Within HSE06@PBE, monoclinic Ga4B3P7 (#8) is found to have a calculated minimum vertical band gap of 1.479 eV.
tetragonal Lu-Pd-Pb compound Lu2Pd2Pb (#127) was studied in LDA (VWN), where its density of states N(E) averaged over approximately E_F ± 0.2 eV equals 0.539 states/eV per atom.
AgLiTaNbO6 (R3) was studied in SevenNet-l3i5 (machine-learned potential), where its atomic volume equals 12 Å^3/atom.
Within PET-OMat-S (machine-learned potential), monoclinic hafnium tungsten molybdenum nitride (Hf2WMoN4) (#12) (remark: without LO-TO splitting) is found to have a highest-frequency Γ mode without LO–TO splitting of 544 cm^-1.